Formula  Symmetry  System  Functional  Result
GaAlN2  P3m1  -  HSE06@PBE  calculated E_g 4.11 eV
trigonal AgZn2La3  #164  -  DFT (r2SCAN)  calculated E_g 0.00 eV
cubic SnNi2Sc  #225  on the lattice of ScNi2Ga  DFT (PBEsol)  magnetic moment per atom 0.00 μB per atom
rhombohedral CaGeN2  #166  -  DFT (PBEsol)  V/N 17.2 Å³/atom